Computed values

Compound  Symmetry  System  Theory  Remark  Result
monoclinic SbAs₃Te₆  Cm, no. 8  -  r2SCAN+rVV10  -  calculated band gap 0.48 eV
monoclinic zirconium(IV) molybdate  C2/c, no. 15  -  r²SCAN  -  formation energy -2.54 eV per atom
monoclinic Bi₄PbS₇  C2/m, no. 12  (20-1) face  r²SCAN  -  surface energy 0.35 J/m²
monoclinic Rh₂Mg₃Gd₄  P2/m, no. 10  -  r²SCAN  -  bulk modulus 49 GPa
tetragonal SnTi₃Zr₄Pb₈O₂₄  I4mm, no. 107  -  r2SCANh  -  calculated band gap 3.43 eV
Ni4B3  Pnma  interstitial Ga  r²SCAN  with one B atom pushed out of its site  volume that one added Ga atom takes up 17.9 Å³
orthorhombic Rh₁₄Sr₅B₁₀  Fmmm, no. 69  (117) face  r²SCAN  -  surface energy 1.69 J/m²
tetragonal TiAgLaO₄  P4/nmm, no. 129  -  DD-RSH-CAM with spin-orbit coupling  -  calculated band gap 3.94 eV
monoclinic OsBi₈Sb₃S₁₆Br₄  C2/m, no. 12  -  r2SCAN+rVV10  -  largest atomic moment 0.27 μB; magnetisation 0.00 T; lead of parallel spins over the best other order -11 meV per magnetic atom
tetragonal Au₂SrSe₂  I4₁/amd, no. 141  -  r²SCAN  -  volume 27.0 Å³ per atom
Ag2ZnSiTe4  I-4  (102) surface  r2SCAN+rVV10  -  surface energy 0.46 J/m²
YCr(BO3)2  R-3  -  r²SCAN  -  formation energy -2.94 eV per atom
hexagonal TaInS₂  P-6m2, no. 187  (0001) face  r²SCAN  -  surface energy 0.29 J/m²
Fe4Pt  I4/m  -  r²SCAN  -  net magnetic moment 2.39 μB per atom
Ba6IrAu  C2/m  (010) surface  RPBE  -  adsorption energy of H by RPBE -0.36 eV
orthorhombic HgLuCsTe₃  Cmcm, no. 63  -  HSE06  -  calculated least direct gap 1.67 eV; calculated band gap with spin-orbit coupling 1.41 eV